{"formula": "rhombohedral Nb3O24P6Si", "sg": "R3", "xc": "PBEsol+U", "remark": "has imaginary modes", "optical dielectric constant": 3.42, "refr. index": 1.85, "n_max − n_min": 0.045, "below-gap reflectance": 0.089, "high-frequency polarizability α∞ [Å³ per formula unit]": 49.3, "highest polar longitudinal optical phonon frequency [cm-1]": 1285}
{"formula": "orthorhombic Li5O9P2V", "sg": "Ibam", "xc": "r²SCAN+U and HSE06", "remark": "has imaginary modes", "optical dielectric constant": 2.93, "refr. index": 1.71, "n_max − n_min": 0.146, "below-gap reflectance": 0.069, "high-frequency polarizability α∞ [Å³ per formula unit]": 15.5, "highest polar longitudinal optical phonon frequency [cm-1]": 1137}
{"formula": "BaGaSbS4", "sg": "P21/m", "xc": "r²SCAN and r²SCAN+rVV10", "optical dielectric constant": 5.48, "lattice contribution to the permittivity ε_latt": 10.8, "refr. index": 2.34, "n_max − n_min": 0.168, "below-gap reflectance": 0.161, "high-frequency polarizability α∞ [Å³ per formula unit]": 26.9}
{"formula": "orthorhombic GeO4Sn", "sg": "Cmmm", "xc": "hybrid DFT (HSE06)", "optical dielectric constant": 3.95, "refr. index": 1.99, "n_max − n_min": 0.090, "below-gap reflectance": 0.109, "high-frequency polarizability α∞ [Å³ per formula unit]": 7.57}